{"formula": "gaseous SiBr3N(CH3)2", "xc": "PBE0-D3(BJ)", "shortest C-H distance [Å]": 1.090, "d_max(C-H) [Å]": 1.10, "d(C-N) [Å]": 1.45, "d(Si-N) [Å]": 1.69, "shortest Si-Br distance [Å]": 2.200, "d_max(Si-Br) [Å]": 2.22}